DFT results

Calculations on Hf₂AuIn (space group P4/mmm, No. 123) with r2SCAN meta-GGA yield a mean Bader basin volume (Hf) of 16.5 Å³, a mean Bader basin volume (Au) of 23.4 Å³ and a mean Bader basin volume (In) of 24.3 Å³.
With r2SCAN meta-GGA, we obtain for BaPd(IO₃)₄ (space group P1, No. 1) a mean Bader basin volume (Ba) of 24.6 Å³, a mean Bader basin volume (Pd) of 18.9 Å³, a mean Bader basin volume (I) of 17.1 Å³ and a mean Bader basin volume (O) of 15.9 Å³.
With r²SCAN+rVV10, we obtain for K5NaO2Cl2 (space group Amm2) a mean Bader basin volume (K) of 21.7 Å³, a mean Bader basin volume (Na) of 11.3 Å³, a mean Bader basin volume (O) of 22.1 Å³ and a mean Bader basin volume (Cl) of 40.2 Å³.
Calculations on La₂Cu₁₅Ag₂ (space group R3̄m, No. 166) with r2SCAN meta-GGA yield a mean Bader basin volume (La) of 20.5 Å³, a mean Bader basin volume (Cu) of 13.6 Å³ and a mean Bader basin volume (Ag) of 16.5 Å³.
Calculations on PdPt₂Cu (space group Imma, No. 74) with r2SCAN meta-GGA yield a mean Bader basin volume (Pd) of 14.2 Å³, a mean Bader basin volume (Pt) of 16.3 Å³ and a mean Bader basin volume (Cu) of 10.8 Å³.
With r²SCAN+rVV10, we obtain for C₂₀H₁₆N₆O₈S₂ (space group P1̄, No. 2) a mean Bader basin volume (C) of 9.1 Å³, a mean Bader basin volume (H) of 4.3 Å³, a mean Bader basin volume (O) of 16.3 Å³, a mean Bader basin volume (N) of 12.3 Å³ and a mean Bader basin volume (S) of 25.0 Å³.
Calculations on MoPt₅Zn₄ (space group P4/mmm, No. 123) with r2SCAN meta-GGA yield a mean Bader basin volume (Mo) of 13.0 Å³, a mean Bader basin volume (Pt) of 17.9 Å³ and a mean Bader basin volume (Zn) of 10.2 Å³.
Calculations on C₅H₁₁N₃S (space group P2₁/c, No. 14) with r²SCAN+rVV10 yield a mean Bader basin volume (C) of 7.7 Å³, a mean Bader basin volume (H) of 5.6 Å³, a mean Bader basin volume (N) of 12.7 Å³ and a mean Bader basin volume (S) of 33.4 Å³.